1. Hf7Ir (space group I4/mmm): hybrid DFT (HSE06) electronic density of states near the Fermi level (within about 0.2 eV) 0.998 states/eV per atom
2. Sr2SnF8 (space group C2/m): DFT (PBEsol) Debye characteristic temperature from elastic data 295.5 K
3. pyrochlore-type Sc2Si2O7, ε_biax = -3% in the (111) plane, all other strains zero: DFT-LDA computed minimum direct energy gap 3.922 eV
4. WRu2Ni (space group P4/mmm): DFT (r2SCAN) computed electronic band gap 0.00 eV
5. LaAlSb2S6 (space group R3m): DFT-LDA average electron effective mass 0.34 m_e
6. K4Pd2SO5 (space group Cm): DFT (PBEsol) (remark: doubtful) hole eff. mass (directional harmonic avg.) 1.764 m_e
7. VCrIr3Mn3 (space group P-6m2): DFT (r2SCAN) (remark: doubtful: a missing or small moment may come from starting with too little spin, or none) average volume per atom 12.4 Å³/atom
8. BaNaAuF6 (space group C2): DFT (PBEsol) formation energy per atom -2.30 eV per atom